Within optB88-vdW//rev-vdW-DF2, H2O adsorbed on Mo(110) precovered with 15.2 O per nm² (1.12 nm² cell) (remark: the same calculation in rev-vdW-DF2 missed its lab check on clean surfaces; the surface itself rearranges) is found to have an adsorption energy (negative if bound) of -0.94 eV and a change in adsorption energy from the clean surface (positive if weaker) of -0.25 eV.
Substitutional Au on the Mo site in 2H-MoS2 [P6_3/mmc] was studied in hybrid DFT (HSE06) (remark: a charge may not be stable; a lower state may be missing), where its lowest stable charge equals -2 e.
Ta substituting for Al at an intrinsic stacking fault (ISF) on (111) in Al [Fm-3m] (relative to the bulk site) was studied in PBEsol on rescaled r2SCAN geometries (VASP) (remark: not checked against measurements; the reference site may not be converged), where its site energy (1.2 Å from the fault's middle, in hexagonal stacking) equals -0.060 eV and its site energy (3.5 Å from the fault's middle, in cubic stacking) equals 0.031 eV.
Within r2SCAN + T-matrix and Boltzmann transport, a vacancy on Al's site in wurtzite AlN [P63mc] (charge -3, no free-carrier scattering, 1e20 defects/cm³) (remark: this method missed its lab check on dopants that give free carriers; the defect's scattering is probably a little low; a lower structure may have been missed; this charge state may not be the stable one) is found to have a lattice thermal conductivity at 300 K (perpendicular to c) of 143 W/(m K) and a lattice thermal conductivity at 300 K (along c) of 132 W/(m K).
Within optB88-vdW//rev-vdW-DF2, the reaction BOC(CH3)(CHC(CH3)(O))* → acac* + B* on Co(0001) (acac: acetylacetonate) (remark: not checked against measurements) is found to have a reaction energy (each species adsorbed separately) of 0.77 eV.
Sr2Pd2Al [Fdd2] (r2SCAN cell and atomic positions, with b > a > c) was studied in DFT (PBEsol), where its ballistic conductance per area (across the (001) plane) equals 0.203 ×10¹⁵ S/m², its ballistic conductance per area (across the (100) plane) equals 0.231 ×10¹⁵ S/m², its ballistic conductance per area (across the (010) plane) equals 0.312 ×10¹⁵ S/m², its ballistic conductance per area (across the (110) plane) equals 0.257 ×10¹⁵ S/m², its ballistic conductance per area (across the (101) plane) equals 0.217 ×10¹⁵ S/m² and its ballistic conductance per area (across the (011) plane) equals 0.224 ×10¹⁵ S/m².
Within CCSD(T)//ωB97X-D3(BJ), the gas-phase dissociative electron attachment e⁻ + C3H8 → nPr⁻ + H (parent molecule: propane) (remark: not checked against measurements) is found to have a thermochemical threshold energy at 0 K of 4.31 eV.
antipolar orthorhombic (Pbca) HfO2 with La on 12.5% of the cation sites and W on 6.25% of the cation sites (stress-free, one quasi-random Hf26La4W2O64 cell) was studied in DFT (r2SCAN) (remark: not checked against measurements), where its energy relative to the polar Pca21 phase equals 4.4 meV per formula unit.
the gas-phase dissociative electron attachment e⁻ + Te(OH)(OMe) → Te(OH) + OCH3⁻ was studied in ωB97M-V//ωB97X-D3(BJ) (remark: not checked against measurements), where its thermochemical threshold energy at 0 K equals 0.82 eV.
the Nb + Sb system (two neutral atoms in free space) (for the lowest-energy unrestricted determinant found) was studied in scalar-relativistic r2SCAN, where its expectation value of S² (1.4 Å apart) equals 2.02, its expectation value of S² (1.5 Å apart) equals 6.03, its expectation value of S² (1.6 Å apart) equals 6.04, its expectation value of S² (1.8 Å apart) equals 6.05, its expectation value of S² (2 Å apart) equals 2.04 and its expectation value of S² (2.2 Å apart) equals 2.12.
an O vacancy near the interface of SiO2 on the ±c polar faces of 4H-SiC (in a-SiO2 4.0 Å from interface 1, the Si-face 4H-SiC(0001)/a-SiO2 interface, site bound to 2 Si) was studied in HISS (remark: one site in one model; a metastable level in HSE06; the same calculation in HSE06 missed its lab check), where its transition level above valence band of 4H-SiC (+1/0) equals 0.14 eV.
a single Co adatom on two layers of pseudomorphic Co on Cu(111) was studied in DFT (PBEsol) (remark: the added element's arrangement is assumed), where its distance to the nearest Co atom (at its lowest site) equals 2.22 Å, its height above the clean surface's outermost atom (at its lowest site) equals 1.62 Å, its Bader charge (at its lowest site) equals 0.07 e, its magnitude of its Hirshfeld spin moment (at its lowest site) equals 2.11 μB and its energy in the hcp hollow less that in the fcc hollow equals -0.125 eV.